Calculated properties

[DFT (PBEsol)] iridium zinc germanide IrZn₂Ge (P6₃/mmc, hexagonal), (0001) facet, t_film = 16.4 Å: work function = 4.0 eV
[hybrid DFT (HSE06)] Nb-V-Mo compound NbV₆Mo₂, (001) surface slab, thickness ≈ 9 Å, indices referred to the ordered cell: work function = 3.7 eV
[rev-vdW-DF2] Ba-Ga compound Ba₃Ga₂ (C2/c, monoclinic), (1 1 0) facet, t_film = 6.1 Å: work function = 2.2 eV
[r2SCAN+D3(BJ)] TaFeTe2 (P3m1), sheet, 2 layers (remark: doubtful): work function = 4.4 eV